Computed values

a-InGaZnO4 obtained at a quenching rate of 270 K ps⁻¹, In atom (neighbours O at 2.10, 2.10, 2.13 and 2.14 Å; H at 2.06 Å; nearest metal Zn at 3.05 Å; 2.06 Å from the defect) at interstitial H (charge 0; as H on metal; nearest metals Zn at 1.8 Å, In at 2.1 Å, In at 2.7 Å, Ga at 3.2 Å and In at 3.5 Å) / LAK on r²SCAN geometries (remark: a learned potential made the glass; the structure isn't a minimum in HSE06; the isotropic part lacks core polarization; this form is never the stable one in HSE06) / ¹¹⁵In hyperfine tensor average (A_xx + A_yy + A_zz)/3 -230 MHz / smallest-magnitude principal value of the ¹¹⁵In hyperfine tensor -195 MHz / intermediate-magnitude principal value of the ¹¹⁵In hyperfine tensor -245 MHz / A_max(¹¹⁵In) (hyperfine principal value of largest magnitude) -251 MHz
amorphous indium zinc oxide with an atomic In:Zn ratio of 1:3, In atom (neighbours O at 2.06, 2.07, 2.17, 2.27, 2.36 and 2.46 Å; nearest metal Zn at 3.17 Å; 3.31 Å from the defect) at interstitial H (charge 0; as H on metal; nearest metals Zn at 1.7 Å, Zn at 2.1 Å, Zn at 2.8 Å, Zn at 3.0 Å and Zn at 3.1 Å) / LAK on r²SCAN geometries (remark: a learned potential made the glass; the structure isn't a minimum in HSE06; the isotropic part lacks core polarization; this form is never the stable one in HSE06) / ¹¹⁵In hyperfine tensor average (A_xx + A_yy + A_zz)/3 -31.0 MHz / smallest-magnitude principal value of the ¹¹⁵In hyperfine tensor -30.2 MHz / intermediate-magnitude principal value of the ¹¹⁵In hyperfine tensor -30.7 MHz / A_max(¹¹⁵In) (hyperfine principal value of largest magnitude) -32.1 MHz
In-Ga-Zn oxide (amorphous, 3:1:1 metal atomic ratio), In atom (neighbours O at 2.09, 2.10, 2.16, 2.17 and 2.17 Å; nearest metal In at 3.22 Å; 2.23 Å from the defect) at an O vacancy (charge +1; the missing O was bonded to 2 In and 1 Ga; nearest metals Ga at 1.9 Å, In at 2.2 Å, In at 2.6 Å, In at 3.5 Å and In at 3.7 Å) / LAK on r²SCAN geometries (remark: not checked against measurements; a learned potential made the glass; it may ionize in a larger cell; the isotropic part lacks core polarization; this form is never the stable one in HSE06) / ¹¹⁵In hyperfine tensor average (A_xx + A_yy + A_zz)/3 160 MHz / smallest-magnitude principal value of the ¹¹⁵In hyperfine tensor 151 MHz / intermediate-magnitude principal value of the ¹¹⁵In hyperfine tensor 153 MHz / A_max(¹¹⁵In) (hyperfine principal value of largest magnitude) 178 MHz
amorphous In-Ga-Zn oxide (In:Ga:Zn = 5:1:6), In atom (neighbours O at 2.18, 2.19, 2.21, 2.24 and 2.26 Å; nearest metal Zn at 3.16 Å; 4.48 Å from the defect) at interstitial H (charge 0; as H on metal; nearest metals Zn at 1.8 Å, Zn at 1.8 Å, Zn at 1.8 Å, In at 2.9 Å and Zn at 3.3 Å) / HSE06 on r²SCAN geometries (remark: a learned potential made the glass; the structure isn't a minimum in HSE06; this method's Ga and In couplings were 30 to 70% too small in two measured radicals; the isotropic part lacks core polarization; this form is never the stable one in HSE06) / ¹¹⁵In hyperfine tensor average (A_xx + A_yy + A_zz)/3 -77.4 MHz / smallest-magnitude principal value of the ¹¹⁵In hyperfine tensor -74.1 MHz / intermediate-magnitude principal value of the ¹¹⁵In hyperfine tensor -78.8 MHz / A_max(¹¹⁵In) (hyperfine principal value of largest magnitude) -79.2 MHz
amorphous indium gallium oxide with an atomic In:Ga ratio of 3:1, In atom (neighbours O at 2.07, 2.13, 2.15, 2.21, 2.27 and 2.43 Å; nearest metal Ga at 2.94 Å; 4.46 Å from the defect) at an O vacancy holding one H (charge 0; as H on metal; the missing O was bonded to 2 In and 1 Ga; nearest metals In at 2.0 Å, In at 2.1 Å, In at 3.4 Å, In at 3.5 Å and In at 3.7 Å) / LAK on r²SCAN geometries (remark: not checked against measurements; a learned potential made the glass; the isotropic part lacks core polarization; this form is never the stable one in HSE06) / ¹¹⁵In hyperfine tensor average (A_xx + A_yy + A_zz)/3 34.4 MHz / smallest-magnitude principal value of the ¹¹⁵In hyperfine tensor 32.8 MHz / intermediate-magnitude principal value of the ¹¹⁵In hyperfine tensor 33.2 MHz / A_max(¹¹⁵In) (hyperfine principal value of largest magnitude) 37.3 MHz
In-Ga-Zn oxide (amorphous, 2:1:1 metal atomic ratio), In atom (neighbours O at 2.12, 2.12, 2.17 and 2.20 Å; nearest metal Zn at 3.08 Å; 1.89 Å from the defect) with the most spin in its sphere at an O vacancy (charge +1; the missing O was bonded to 1 In, 1 Ga and 1 Zn; nearest metals Ga at 1.7 Å, In at 1.9 Å, Zn at 2.0 Å, Ga at 3.2 Å and Zn at 3.5 Å) / HSE06 on r²SCAN geometries (remark: not checked against measurements; a learned potential made the glass; this method's Ga and In couplings were 30 to 70% too small in two measured radicals; the isotropic part lacks core polarization; this form is never the stable one in HSE06) / ¹¹⁵In hyperfine tensor average (A_xx + A_yy + A_zz)/3 2204 MHz / smallest-magnitude principal value of the ¹¹⁵In hyperfine tensor 2130 MHz / intermediate-magnitude principal value of the ¹¹⁵In hyperfine tensor 2134 MHz / A_max(¹¹⁵In) (hyperfine principal value of largest magnitude) 2348 MHz
amorphous In2O3, In atom (neighbours O at 2.12, 2.14, 2.18, 2.21, 2.22 and 2.29 Å; nearest metal In at 3.00 Å; 4.63 Å from the defect) at an O vacancy holding one H (charge 0; as H on metal; the missing O was bonded to 3 In; nearest metals In at 1.6 Å, In at 2.1 Å, In at 2.4 Å, In at 3.1 Å and In at 3.8 Å) / HSE06 on r²SCAN geometries (remark: not checked against measurements; a learned potential made the glass; this method's Ga and In couplings were 30 to 70% too small in two measured radicals; the isotropic part lacks core polarization; this form is never the stable one in HSE06) / ¹¹⁵In hyperfine tensor average (A_xx + A_yy + A_zz)/3 85.0 MHz / smallest-magnitude principal value of the ¹¹⁵In hyperfine tensor 80.0 MHz / intermediate-magnitude principal value of the ¹¹⁵In hyperfine tensor 81.0 MHz / A_max(¹¹⁵In) (hyperfine principal value of largest magnitude) 95.0 MHz
In-Ga-Zn oxide (amorphous, 1:2:1 metal atomic ratio), In atom (neighbours O at 2.08, 2.15, 2.17, 2.19, 2.21 and 2.28 Å; nearest metal Ga at 3.00 Å; 4.9 Å from the defect) at an O vacancy (charge +1; the missing O was bonded to 1 In, 1 Ga and 1 Zn; nearest metals Ga at 1.9 Å, In at 2.1 Å, Zn at 2.1 Å, Zn at 3.4 Å and Ga at 3.5 Å) / LAK on r²SCAN geometries (remark: not checked against measurements; a learned potential made the glass; the isotropic part lacks core polarization; this form is never the stable one in HSE06) / ¹¹⁵In hyperfine tensor average (A_xx + A_yy + A_zz)/3 96.0 MHz / smallest-magnitude principal value of the ¹¹⁵In hyperfine tensor 90.0 MHz / intermediate-magnitude principal value of the ¹¹⁵In hyperfine tensor 91.0 MHz / A_max(¹¹⁵In) (hyperfine principal value of largest magnitude) 106 MHz
amorphous In-Zn oxide (In:Zn = 2:1), In atom (neighbours O at 2.02, 2.04, 2.29, 2.30 and 2.31 Å; nearest metal Zn at 3.11 Å; 5.12 Å from the defect) at an O vacancy holding one H (charge 0; as H on metal; the missing O was bonded to 3 In; nearest metals In at 1.7 Å, Zn at 2.4 Å, In at 2.5 Å, Zn at 2.5 Å and Zn at 3.2 Å) / HSE06 on r²SCAN geometries (remark: not checked against measurements; a learned potential made the glass; the structure isn't a minimum in HSE06; it may ionize in a larger cell; this method's Ga and In couplings were 30 to 70% too small in two measured radicals; the isotropic part lacks core polarization; this form is never the stable one in HSE06) / ¹¹⁵In hyperfine tensor average (A_xx + A_yy + A_zz)/3 20.7 MHz / smallest-magnitude principal value of the ¹¹⁵In hyperfine tensor 20.3 MHz / intermediate-magnitude principal value of the ¹¹⁵In hyperfine tensor 20.4 MHz / A_max(¹¹⁵In) (hyperfine principal value of largest magnitude) 21.4 MHz
amorphous indium zinc oxide with an atomic In:Zn ratio of 1:2, In atom (neighbours O at 2.13, 2.14, 2.15, 2.15, 2.27 and 2.36 Å; nearest metal Zn at 3.08 Å; 6.1 Å from the defect) at an O vacancy holding one H (charge 0; as H on metal; the missing O was bonded to 4 Zn; nearest metals Zn at 1.7 Å, Zn at 1.8 Å, Zn at 2.3 Å, Zn at 3.2 Å and Zn at 3.4 Å) / r2SCAN (remark: not checked against measurements; a learned potential made the glass; this method's Ga and In couplings were 30 to 70% too small in two measured radicals; the isotropic part lacks core polarization; this form is never the stable one in HSE06) / ¹¹⁵In hyperfine tensor average (A_xx + A_yy + A_zz)/3 33.3 MHz / smallest-magnitude principal value of the ¹¹⁵In hyperfine tensor 32.7 MHz / intermediate-magnitude principal value of the ¹¹⁵In hyperfine tensor 33.0 MHz / A_max(¹¹⁵In) (hyperfine principal value of largest magnitude) 34.4 MHz
In-Ga-Zn oxide (amorphous, 1:1:2 metal atomic ratio), In atom (neighbours O at 2.03, 2.14, 2.18, 2.23, 2.26 and 2.55 Å; nearest metal Ga at 2.86 Å; 4.3 Å from the defect) at an O vacancy (charge +1; the missing O was bonded to 2 Ga and 1 Zn; nearest metals Ga at 1.5 Å, Ga at 1.8 Å, Zn at 2.0 Å, In at 3.2 Å and Zn at 3.2 Å) / HSE06 on r²SCAN geometries (remark: not checked against measurements; a learned potential made the glass; the structure isn't a minimum in HSE06; this method's Ga and In couplings were 30 to 70% too small in two measured radicals; the isotropic part lacks core polarization; this form is never the stable one in HSE06) / ¹¹⁵In hyperfine tensor average (A_xx + A_yy + A_zz)/3 47.4 MHz / smallest-magnitude principal value of the ¹¹⁵In hyperfine tensor 46.3 MHz / intermediate-magnitude principal value of the ¹¹⁵In hyperfine tensor 46.5 MHz / A_max(¹¹⁵In) (hyperfine principal value of largest magnitude) 49.5 MHz
amorphous In-Ga-Zn oxide (In:Ga:Zn = 4:1:1), In atom (neighbours O at 2.07, 2.11, 2.12 and 2.29 Å; H at 2.40 Å; nearest metal Zn at 2.90 Å; 1.94 Å from the defect) at an O vacancy holding one H (charge 0; as H on metal; the missing O was bonded to 2 In, 1 Ga and 1 Zn; nearest metals Zn at 1.9 Å, In at 1.9 Å, Zn at 2.7 Å, In at 2.7 Å and In at 3.5 Å) / HSE06 on r²SCAN geometries (remark: not checked against measurements; a learned potential made the glass; it may ionize in a larger cell; this method's Ga and In couplings were 30 to 70% too small in two measured radicals; the isotropic part lacks core polarization; this form is never the stable one in HSE06) / ¹¹⁵In hyperfine tensor average (A_xx + A_yy + A_zz)/3 1728 MHz / smallest-magnitude principal value of the ¹¹⁵In hyperfine tensor 1669 MHz / intermediate-magnitude principal value of the ¹¹⁵In hyperfine tensor 1671 MHz / A_max(¹¹⁵In) (hyperfine principal value of largest magnitude) 1844 MHz
In-Ga-Zn oxide (amorphous, 2:3:1 metal atomic ratio), In atom (neighbours O at 2.06, 2.17, 2.25 and 2.25 Å; nearest metal Zn at 2.94 Å; 3.85 Å from the defect) with the most spin in its sphere at an O vacancy holding one H (charge 0; as H on metal; the missing O was bonded to 1 In and 2 Ga; nearest metals In at 2.0 Å, Zn at 2.2 Å, In at 3.1 Å, Ga at 3.2 Å and Ga at 3.2 Å) / r2SCAN (remark: not checked against measurements; a learned potential made the glass; this method's Ga and In couplings were 30 to 70% too small in two measured radicals; the isotropic part lacks core polarization; this form is never the stable one in HSE06) / ¹¹⁵In hyperfine tensor average (A_xx + A_yy + A_zz)/3 4311 MHz / smallest-magnitude principal value of the ¹¹⁵In hyperfine tensor 4224 MHz / intermediate-magnitude principal value of the ¹¹⁵In hyperfine tensor 4226 MHz / A_max(¹¹⁵In) (hyperfine principal value of largest magnitude) 4484 MHz
amorphous indium gallium oxide with an atomic In:Ga ratio of 1:1, In atom (neighbours O at 2.07, 2.15, 2.16, 2.19 and 2.30 Å; nearest metal Ga at 3.08 Å; 4.47 Å from the defect) at interstitial H (charge 0; as H on metal; nearest metals Ga at 1.9 Å, Ga at 2.5 Å, In at 2.7 Å, Ga at 2.7 Å and In at 2.7 Å) / HSE06 on r²SCAN geometries (remark: a learned potential made the glass; this method's Ga and In couplings were 30 to 70% too small in two measured radicals; the isotropic part lacks core polarization; this form is never the stable one in HSE06) / ¹¹⁵In hyperfine tensor average (A_xx + A_yy + A_zz)/3 68.5 MHz / smallest-magnitude principal value of the ¹¹⁵In hyperfine tensor 64.0 MHz / intermediate-magnitude principal value of the ¹¹⁵In hyperfine tensor 64.1 MHz / A_max(¹¹⁵In) (hyperfine principal value of largest magnitude) 77.3 MHz
In-Ga-Zn oxide (amorphous, 1:4:1 metal atomic ratio), In atom (neighbours O at 2.05, 2.11, 2.15, 2.19 and 2.20 Å; nearest metal Ga at 2.81 Å; 2.18 Å from the defect) at an O vacancy (charge +1; the missing O was bonded to 1 In and 2 Ga; nearest metals Ga at 1.7 Å, In at 2.2 Å, Ga at 2.7 Å, In at 3.4 Å and Ga at 3.4 Å) / HSE06 on r²SCAN geometries (remark: not checked against measurements; a learned potential made the glass; this method's Ga and In couplings were 30 to 70% too small in two measured radicals; the isotropic part lacks core polarization; this form is never the stable one in HSE06) / ¹¹⁵In hyperfine tensor average (A_xx + A_yy + A_zz)/3 685 MHz / smallest-magnitude principal value of the ¹¹⁵In hyperfine tensor 657 MHz / intermediate-magnitude principal value of the ¹¹⁵In hyperfine tensor 661 MHz / A_max(¹¹⁵In) (hyperfine principal value of largest magnitude) 737 MHz
In-Ga-Zn oxide (amorphous, 2:1:2 metal atomic ratio), In atom (neighbours O at 2.01, 2.07, 2.08 and 2.09 Å; nearest metal Zn at 3.07 Å; 2.09 Å from the defect) at an O vacancy (charge +1; the missing O was bonded to 2 In and 1 Zn; nearest metals In at 2.0 Å, In at 2.1 Å, Zn at 2.3 Å, Zn at 2.9 Å and Ga at 3.6 Å) / LAK on r²SCAN geometries (remark: not checked against measurements; a learned potential made the glass; it may ionize in a larger cell; the isotropic part lacks core polarization; this form is never the stable one in HSE06) / ¹¹⁵In hyperfine tensor average (A_xx + A_yy + A_zz)/3 645 MHz / smallest-magnitude principal value of the ¹¹⁵In hyperfine tensor 613 MHz / intermediate-magnitude principal value of the ¹¹⁵In hyperfine tensor 618 MHz / A_max(¹¹⁵In) (hyperfine principal value of largest magnitude) 704 MHz
amorphous indium zinc oxide with an atomic In:Zn ratio of 1:1, metal with the most spin at an O vacancy (charge +1) / r2SCAN (remark: not checked against measurements; a learned potential made the glass; this method's Ga and In couplings were 30 to 70% too small in two measured radicals; the isotropic part lacks core polarization; such forms are almost never the stable ones; most sites may ionize in a larger cell) / isotropic ¹¹⁵In hyperfine coupling (mean over 14 sites where that is In) 2711 MHz / isotropic part of the ¹¹⁵In hyperfine tensor (lowest across 14 sites where the atom concerned is In) 1113 MHz / isotropic ¹¹⁵In HFCC (maximum over 14 sites with In as that atom) 4940 MHz / scatter (1σ) of the isotropic ¹¹⁵In hyperfine coupling (over 14 sites where that is In) 1177 MHz / isotropic ¹¹⁵In hyperfine coupling (mean over the 10 sites where it's bonded to 4 O) 2931 MHz / isotropic ¹¹⁵In hyperfine coupling (mean over the 3 sites where it's bonded to 5 O) 2235 MHz
In-Ga-Zn oxide (amorphous, 10:1:1 metal atomic ratio), In atom (neighbours O at 2.08, 2.09, 2.14, 2.26 and 2.28 Å; nearest metal In at 3.20 Å; 2.19 Å from the defect) at an O vacancy (charge +1; the missing O was bonded to 4 In; nearest metals In at 2.2 Å, In at 2.2 Å, In at 2.3 Å, In at 2.3 Å and In at 3.4 Å) / LAK on r²SCAN geometries (remark: not checked against measurements; a learned potential made the glass; it may ionize in a larger cell; the isotropic part lacks core polarization; this form is never the stable one in HSE06) / ¹¹⁵In hyperfine tensor average (A_xx + A_yy + A_zz)/3 354 MHz / smallest-magnitude principal value of the ¹¹⁵In hyperfine tensor 334 MHz / intermediate-magnitude principal value of the ¹¹⁵In hyperfine tensor 335 MHz / A_max(¹¹⁵In) (hyperfine principal value of largest magnitude) 394 MHz
In-Ga-Zn oxide (amorphous, 3:2:1 metal atomic ratio), In atom (neighbours O at 2.07, 2.13, 2.26 and 2.29 Å; nearest metal Zn at 2.93 Å; 1.61 Å from the defect) with the most spin in its sphere at an O vacancy (charge +1; the missing O was bonded to 3 In and 1 Ga; nearest metals In at 1.6 Å, Ga at 2.0 Å, In at 2.5 Å, In at 2.7 Å and Zn at 3.3 Å) / r2SCAN (remark: not checked against measurements; a learned potential made the glass; it may ionize in a larger cell; this method's Ga and In couplings were 30 to 70% too small in two measured radicals; the isotropic part lacks core polarization; this form is never the stable one in HSE06) / ¹¹⁵In hyperfine tensor average (A_xx + A_yy + A_zz)/3 2773 MHz / smallest-magnitude principal value of the ¹¹⁵In hyperfine tensor 2750 MHz / intermediate-magnitude principal value of the ¹¹⁵In hyperfine tensor 2752 MHz / A_max(¹¹⁵In) (hyperfine principal value of largest magnitude) 2816 MHz